Computed values

tellurite (tellurium dioxide), +0.8% [001] uniaxial strain
functional: rev-vdW-DF2
energy difference ΔE with respect to the unstrained lattice: 0.034 meV per atom
uniaxial stress σ (positive in tension): 0.224 GPa

rhombohedral Al3As2In4P5 (space group R3m), +1% [11-20] uniaxial strain
functional: DFT (PBEsol)
energy difference ΔE with respect to the unstrained lattice: 0.689 meV per atom
uniaxial stress σ (positive in tension): 0.932 GPa

Cs2Cu2ZrTe4 (space group C222), -2.25% biaxial strain in the (001) plane
functional: DFT (r2SCAN)
energy difference ΔE with respect to the unstrained lattice: 5.951 meV per atom
mean in-plane stress (negative in compression): -1.252 GPa

tetragonal ordered Hf0.5Zr0.5ZnGa2 (space group I4/mmm), (110) in-plane biaxial strain of -0.5%
functional: PET-OMat-S (machine-learned potential)
energy difference ΔE with respect to the unstrained lattice: 0.553 meV per atom
mean in-plane stress (negative in compression): -1.046 GPa

FeCo8 (space group I4/mmm), -2% uniaxial strain along [100]
functional: PET-OMat-S (machine-learned potential)
energy difference ΔE with respect to the unstrained lattice: 3.460 meV per atom
uniaxial stress σ (positive in tension): -5.217 GPa

trigonal ordered Al0.5Ga0.5N (space group P3m1), +1.2% [11-20] uniaxial strain
functional: MACE-MPA-0+D3(BJ) (machine-learned potential)
energy difference ΔE with respect to the unstrained lattice: 1.298 meV per atom
uniaxial stress σ (positive in tension): 3.150 GPa

Sc5SiSeS3 (space group Cm), -3.6% biaxial strain in the (010) plane
functional: PET-OMat-S (machine-learned potential)
energy difference ΔE with respect to the unstrained lattice: 39.11 meV per atom
mean in-plane stress (negative in compression): -10.14 GPa

CdZnSe2 (space group P3m1), -3.6% biaxial strain in the (0001) plane, other dimensions held
functional: Stillinger-Weber (force field)
energy difference ΔE with respect to the unstrained lattice: 31.89 meV per atom
mean in-plane stress (negative in compression): -5.800 GPa